Zr2Al2O7 with an amorphous structure, reaction Al-O + H2 → Al-H + H-O of one molecule with one Al-O bond, at one 1.81 Å bond picked for a low transition state, with the attacked Al bonded to 5 O, and the leaving O to 1 Al and 2 Zr at angles of 101° and 125° to the bond, at the transition state by r²SCAN+rVV10 (remark: a learned potential made the glass; other bonds change too; the attacked bond doesn't fully break) → net atomic charge on the attacked Al (Bader) 2.51 e, leaving O Bader charge -1.38 e, net Bader charge on the reacting molecule's attacking H -0.58 e, AIM charge on the hydrogen atom being transferred 0.46 e